DFT results

* cubic Sc2O3, substitutional Nb on the Sc site, on the 8a site with 6 O neighbours at a mean 2.12 Å: DD-RSH-CAM d_NN(Nb–O) at q = -1 2.25 Å, magnitude of the Nb displacement from its lattice site for defect charge -1 0.00 Å, d_NN(Nb–O) at q = -2 2.20 Å, magnitude of the Nb displacement from its lattice site for defect charge -2 0.24 Å